PBEsol on rescaled r2SCAN geometries predicts that a free-standing 2.04 nm diameter [100] nanowire of MoSi2 (space group I4/mmm) (78 atoms per repeat, as Mo26Si52, 300 K, current along the wire) (remark: not checked against measurements; functionals differ widely on its moments; its moments gain little, and may vanish with more k-points) has a ballistic conductance G with a rigid -0.2 eV shift of the Fermi level of 13.2 G₀, a ballistic conductance G with a rigid -0.1 eV shift of the Fermi level of 14.0 G₀, a ballistic conductance G with a rigid +0.1 eV shift of the Fermi level of 11.3 G₀ and a ballistic conductance G with a rigid +0.2 eV shift of the Fermi level of 9.64 G₀.

PBEsol predicts that random substitution of hafnium by copper in hafnium mononitride (space group #225) (6% of Hf sites, equivalent to 2.9 per 100 total lattice sites) has a volumetric mass density of 13.6 g/cc and a volume change relative to the perfect crystal with the same number of lattice sites (uncertainty at least 0.5 percentage points) of -0.1 %.

RPBE on r2SCAN+rVV10 geometries gives a shorted capacitor of wurtzite Al0.67Sc0.33N (0001) between Ti-ended TiN(111) electrodes (8 cation planes thick, ordered alloy with zigzag chains of the rarer cation, rock-salt TiN strained to fit the film, abrupt single-domain model, with 1 N removed and 1 O added for each outermost cation at its top interface, at the top electrode) (remark: the same calculation in r2SCAN+rVV10 missed its lab check; the electrode is strained by up to 5.6%; a band edge is near the Fermi level in r2SCAN+rVV10, so carriers may spill into the film; includes any change in the interface's bonding) a change in electron Schottky barrier height on polarization reversal (P away from minus toward the electrode) of 0.92 eV.

r²SCAN gives an O atom (bonded to 3 Ga; 3.04 Å from the defect) at an O vacancy (charge +2; the missing O was bonded to 3 Ga; nearest metals Ga at 2.5 Å, Ga at 3.3 Å, Zn at 3.3 Å, Zn at 3.4 Å and Ga at 3.5 Å) in a-Ga-Zn-O (cation ratio Ga:Zn = 2:1) (remark: such values missed their lab check; a learned potential made the glass; includes a lasting rearrangement of the glass) a ¹⁷O QCC (C_Q) of 5.07 MHz and an EFG asymmetry parameter η of 0.18.